Simulation summary

calcium gallate (P21) by DFT-r2SCAN → computed band gap 3.69 eV
barium hexafluoronickelate(IV) (R-3m) by DFT-r2SCAN → density 4.77 g/cm³, energy above competing phases -177 meV/atom, cohesive energy 4.24 eV/atom
Co3Be5 (Im-3m), (310) surface, no spin by DFT-r2SCAN → surface energy 3.02 J/m2
TaHSe (P-3m1) by rev-vdW-DF2 → density 9.86 g/cm³, energy above competing phases 27 meV/atom, states at Fermi level 0.17 per eV per atom
Be2GeO4 (R-3) by DFT-r2SCAN → net moment 0.00 μB/atom
Ti2Zn5Ge (Pbam) by DFT-r2SCAN → volume 14.6 Å³/atom
Co2InSn (Fm-3m), (110) surface by DFT-r2SCAN → surface energy 0.96 J/m2
RbGa7 (R-3m) by DFT-r2SCAN → bulk modulus 46 GPa